formula  symmetry  case  theory  remark  result
gaseous RuO2F⁻  -  singlet, anion of: fluorodioxoruthenium  ωB97X-D3(BJ)  -  Hirshfeld atomic charge of Ru 0.35 e; per-atom O Hirshfeld charge -0.47 e; Hirshfeld atomic charge of F -0.42 e
reaction Ni(dmap)2* → Ni(dmap)* + dmap* on Ni(111)  -  dmap: 1-dimethylamino-2-propoxide  harmonic transition-state theory on rev-vdW-DF2  this method missed its lab check on barriers; DFT didn't follow the whole path  decadic logarithm of the forward rate coefficient in s⁻¹ at 200 °C 4.1; decadic logarithm of the forward rate coefficient in s⁻¹ at 300 °C 5.7; decadic logarithm of the forward rate coefficient in s⁻¹ at 400 °C 6.8; lg(k_rev/s⁻¹) at 300 °C, site-normalised, unit coverages 1.9; log₁₀ of the surface reaction probability per collision from the gas phase at 300 °C 0.0
amorphous InGaZnO₄ generated with a cooling rate of 3 K/ps  -  Ga atom (bonded to 5 O; 3.11 Å from the defect) at interstitial H (charge -1; as H on metal; nearest metals Zn at 1.7 Å, In at 2.0 Å, Ga at 2.4 Å, Zn at 3.0 Å and Ga at 3.1 Å)  HSE06 on r²SCAN geometries  such values missed their lab check; a learned potential made the glass; usually not the lowest form at this charge  ⁷¹Ga C_Q 13.8 MHz
a-SiO₂ surface, OH coverage 4.1 nm⁻²  -  etch step (*O)3Si(OH) + HCl(g) → (*O)3SiCl + H2O(g) (HCl replacing OH), initial first coordination shell of one Si: four O neighbors at 1.59, 1.61, 1.64, 1.65 Å, in-plane cell area 1.45 nm²  r²SCAN+rVV10  one patch of a glass that a learned potential made; one site of one small amorphous model; the surface is metastable, as it has a lower form  equilibrium length of the newly formed Si-Cl bond in the optimized product structure 2.02 Å
gas-phase abstraction reaction of Cl atoms with SiH₂I₂ to give SiHI₂ and HCl  -  -  ωB97M-V//ωB97X-D3(BJ)  -  transmission coefficient κ (Eckart tunneling, highest TS, 100 °C) 1; transmission coefficient κ (Eckart tunneling, highest TS, 200 °C) 1; transmission coefficient κ (Eckart tunneling, highest TS, 300 °C) 1; transmission coefficient κ (Eckart tunneling, highest TS, 400 °C) 1
rutile (TiO₂)  -  Ta interstitial  r²SCAN with HSE06 band edges  a lower state may be missing; the guest may have taken a host atom's site; a further charge may be stable  maximum stable charge state 5 e
otherwise H-covered Si(001)-2×1 with unrebonded SB steps  -  reaction Br* + H* → HBr(g) (recombinative desorption) at two neighbouring atoms of a step's edge (Si-Br and Si-H), 4.73 nm² cell  r²SCAN+rVV10  not checked against measurements; its electronic state is in doubt  ΔE_rxn (separated products) 3.15 eV
an adlayer of CN on Mo(111)  -  1.2 nm² cell  r²SCAN+rVV10//rev-vdW-DF2  the surface itself rearranges; a forced packing, past saturation  adlayer formation energy per adsorbate at 15.8 nm⁻², from CH₄(g), NH₃(g) and H₂(g) 2.31 eV; adlayer formation energy per adsorbate at 17.5 nm⁻², from CH₄(g), NH₃(g) and H₂(g) 2.60 eV
monoclinic HfO2  P21/c  Ta on Hf's site, charge 0, spin 1/2, about C1 symmetry  r²SCAN on HSE06 geometries  -  sum of Hf atomic spin populations 0.10 electrons; sum of O atomic spin populations 0.25 electrons; sum of Ta atomic spin populations 0.65 electrons
the gas-phase dissociative ionization e⁻ + HfF3(NH3) → HfF3 + NH3⁺ + 2 e⁻  -  -  PBE0-D3(BJ)//ωB97X-D3(BJ)  not checked against measurements  thermodynamic threshold (T = 0 K) 10.90 eV
NH₂ adsorbed on Ru(0001) bearing a monolayer H overlayer in fcc hollows  -  adsorbed without dissociation, 0.99/nm²  r²SCAN+rVV10  at best metastable, as a reacted form is lower in r2SCAN+rVV10; a bond of the surface opens  shortest adsorbate–surface N–Ru distance 2.09 Å; largest N-H bond length change, adsorbed minus free molecule -0.011 Å
TiN(111), with a full layer of O in the places of the next N, and H on one O in three, carrying the product of O-H* + RuO4 → O* and (RuO4·H)*  -  H2 adsorbed, supercell area of 0.93 nm²  RPBE//r²SCAN+rVV10  not checked against measurements; a structure isn't fully relaxed; includes a rearrangement of the surface; the adsorbed molecule has a nearly broken bond; the reference surface relaxed to a lower form  molecular adsorption energy, E(surface + molecule) − E(surface) − E(molecule) -1.04 eV
Ge(110), with one H on each top Ge atom  -  etch step (*Ge)(*GeH)2GeH + HF(g) → (*Ge)(*GeH)2GeF + H2(g) (HF replacing H), 1.36 nm² cell  HSE06-D3(BJ)//r²SCAN+rVV10 with a ωB97M-V cluster correction  not checked against measurements  reactant adsorption energy (negative if bound) -0.11 eV; relative energy of the separated products (separated reactants = 0) -0.32 eV; reaction energy before product desorption (relative to isolated reactants) -0.38 eV; desorption energy of the gas-phase product 0.06 eV
O vacancy in amorphous In–Ga–Zn–O with a cation ratio In:Ga:Zn of 4:1:1  -  average of O sites with first-shell composition In2Ga2  DFT (r2SCAN)  a learned potential made the glass; not checked against measurements  relative site energy versus the average O site (q = +2) -0.14 eV
the product complex of the gas-phase silylation IrCl3 + Si2H6 → Ir(SiH3)Cl2 + SiH3Cl  -  triplet  r²SCAN-D4//ωB97X-D3(BJ)  not checked against measurements; strong spin-orbit coupling is left out  ΔH(298 K) relative to separated reactants -193.5 kJ/mol
the gas-phase ion-pair formation e⁻ + SiHClI → SiClI⁺ + H⁻ + e⁻  -  -  CCSD(T)//ωB97X-D3(BJ)  not checked against measurements  thermodynamic threshold (T = 0 K) 10.41 eV
first transition state in the aqueous cleavage of the Si-O bond of Si(OH)3-OSiH3 (a cluster model of SiO2) by HF2⁻ with NH4⁺  -  3 further explicit waters, etchant at 1 mol/L, its parts already together, associative path; at this point: Si-F forms  B3LYP-D4/C-PCM  -  r(Si–O_leaving) 1.680 Å; absolute value of the imaginary frequency 154 cm⁻¹; silicon–fluorine separation along the forming bond 2.207 Å; ∠(forming bond, bond to LG) 175 degrees
t-Hf₀.₅Zr₀.₅O₂:Fe (P42/nmc) with 12.5% Fe on the cation sublattice and 3.12% charge-compensating V_O on the O sublattice  -  stress-free, Hf₁₄Zr₁₄Fe₄O₆₂ SQS supercell, one configuration  r²SCAN+rVV10  not checked against measurements; the tetragonal cell is distorted, and is tetragonal only on average  shortest cell edge in the pseudocubic setting 5.054 Å; intermediate axis length of the pseudocubic unit cell 5.079 Å; longest cell edge in the pseudocubic setting 5.142 Å
aqueous [Ga(C2H3N3)(H2O)5]³⁺  -  octahedral, singlet, ligand bound by 1 ring N, protonated at ring N; ligand, in any protonation state: 1,2,3-triazole  ωB97M-V/SMD//B3LYP-D4 with no outer waters  -  highest occupied molecular orbital (HOMO) energy -10.753 eV; energy of the lowest unoccupied molecular orbital (which may be diffuse) 0.151 eV; continuum solvation energy -1820.7 kJ/mol; dipole moment about the center of mass 9.34 D
model native oxide of Cu: Cu₂O(100), bridging OH coverage 5.6 per nm²  -  reaction HfCp(OMe)3 → Hf(C5H5)(OMe)2* + OMe* (with one of the surface's OH pulled off it and onto the Hf, so that the unit has no bond to the surface; HfCp(OMe)3 = (cyclopentadienyl)trimethoxohafnium), supercell area of 1.43 nm²  r²SCAN+rVV10  not checked against measurements; a product has no bond to the surface, and might desorb  adsorbed-product state energy with respect to the isolated reactants -1.28 eV
SiBrCl₃* decomposition to SiCl₃* + Br* on the Si termination of C49-TiSi₂(021) in the a < c < b cell setting  -  -  harmonic transition-state theory on rev-vdW-DF2  this method missed its lab check on barriers; the saddle is mainly another motion than the bond's breaking  decadic logarithm of the forward rate coefficient in s⁻¹ at 200 °C 7.2; decadic logarithm of the forward rate coefficient in s⁻¹ at 300 °C 8.1; decadic logarithm of the forward rate coefficient in s⁻¹ at 400 °C 8.7; lg(k_rev/s⁻¹) at 300 °C, site-normalised, unit coverages -3.6; log₁₀ of the surface reaction probability per collision from the gas phase at 300 °C -5.5
gaseous Ta(O)H2  -  name: dihydridooxotantalum  CCSD(T)//ωB97X-D3(BJ)  not checked against measurements; a ground state's spin is unsure  EA (adiabatic) 1.34 eV; VDE of the anion 1.49 eV
the reaction cyclo[C(CHCH2)CHCHCHCH]* → cyclo[C(CCH2)CHCHCHCH]* + H* on Al/Ir-terminated IrAl(110)  -  -  RPBE//rev-vdW-DF2  -  energy barrier for the surface reaction from the adsorbed initial state 1.13 eV
bare W(110)  -  methoxo(methyl)bis(methylcyclopentadienyl)hafnium adsorbed on a full inhibitor layer of bis(dimethylamino)dimethylsilane (bound by SiMe2(NMe2)2 → SiC4H12N* + C2H6N*; 1.3 per nm²), less one molecule per cell,, 1.48 nm² cell, gas at 10 Pa  transition-state theory on rev-vdW-DF2//r²SCAN+rVV10  not checked against measurements; with estimated vibrations  log10 θ_mol,eq (fractional, non-reactive) at 250 °C -2.2
an isolated pair of neutral Ar and Lu atoms  -  lowest electronic state found, head-on collision, by centre-of-mass energy  scalar-relativistic CCSD(T)  not checked against measurements  turning-point distance for a collision energy of 1 eV 2.408 Å; turning-point distance for a collision energy of 3 eV 2.055 Å; turning-point distance for a collision energy of 10 eV 1.716 Å; turning-point distance for a collision energy of 30 eV 1.407 Å; turning-point distance for a collision energy of 100 eV 1.082 Å; turning-point distance for a collision energy of 300 eV 0.828 Å
a-In-Ga-O (cation ratio In:Ga = 1:1)  -  O atom (neighbours Ga at 1.85 Å (which has 5 O), In at 2.02 Å (6 O), In at 2.22 Å (6 O)), quenched, defect-free, sample ID 2, 1 eV broadening applied, energy calibrant: measured ZnO peak  r²SCAN with a full core hole  not checked against measurements; a learned potential made the glass  O K-edge σ_abs at peak 1 of 5 0.74 Mb; O K-edge XANES peak height (absolute cross section, 2nd of 5 peaks) 0.89 Mb; photoabsorption cross-section σ at the 3rd of 5 O K-edge peaks 0.58 Mb; oxygen K-edge X-ray absorption cross section at peak 4 of 5 0.80 Mb; oxygen K-edge X-ray absorption cross section at peak 5 of 5 0.40 Mb
OSG network (SiCOH) of composition Si₂₇C₁₈O₄₅H₅₄ with 1.5 silicon atoms per CH3 group  -  reaction Si-O + H2S → Si-SH + H-O of one molecule with one Si-O bond, one site picked for a low-lying TS, d(Si–O) = 1.63 Å, ∠Si–O–Si = 140°, attacked Si bound to 3 O + 1 C, leaving O to 2 Si  r²SCAN on r²SCAN+rVV10 geometries  not checked against measurements; the glass is a bond-switching model  ΔE(free molecule + empty glass → pre-reaction complex) -0.14 eV
a-In-Zn-O (cation ratio In:Zn = 1:1)  -  Zn atom (bonded to 4 O at 1.94 to 2.04 Å), sample 4, generated by quenching, no defect introduced  HSE06 on r²SCAN geometries  such values missed their lab check; a learned potential made the glass  ⁶⁷Zn NMR quadrupolar coupling parameter C_Q 16.0 MHz
Sb_Se in free-standing monolayer InSe  -  -  r²SCAN+rVV10  a lower bound, as the guest's own compounds aren't counted; not checked against measurements  E_f(q = 0), In-rich, μ_Sb = μ(solid Sb) 1.06 eV; E_f(q = 0), Se-rich, μ_Sb = μ(solid Sb) 2.26 eV
a free-standing (001) film of 6 cation layers cut from monoclinic (P21/c) Hf0.5Zr0.5O2  -  Hf and Zr in alternate planes, with 2 H2O taken up on each face per 27 Å² cell  one-shot HSE06 on r²SCAN+rVV10 orbitals and geometries  the same calculation in r2SCAN+rVV10 missed its lab check  surface energy (mean of both faces, relative to the crystal and free H2O at 0 K) 0.03 J/m^2; adsorption energy per H₂O relative to the bare film (negative if favorable) -1.256 eV
the gas-phase dissociative ionization e⁻ + NbO(OMe)2 → Nb(OMe)2 + O⁺ + 2 e⁻  -  -  ωB97M-V//ωB97X-D3(BJ)  not checked against measurements  thermodynamic threshold (T = 0 K) 20.92 eV
gas-phase dissociation InMe2I⁺ → InMeI⁺ + CH3  -  -  ωB97M-V//ωB97X-D3(BJ)  not checked against measurements  dissociation energy at 0 K 0.87 eV